First-principles data

[rev-vdW-DF2] Nb in place of one Cu atom 3.6 Å below the Cu(100) surface: Nb z-coordinate relative to the top atoms of the clean slab (positive towards vacuum) = -3.52 Å, deviation of the niobium atom from the regular lattice position = 0.04 Å, minimum Nb–Cu interatomic distance = 2.59 Å, net charge on niobium (Bader partitioning) = 0.96 e, largest shift in a host atom's position = 0.16 Å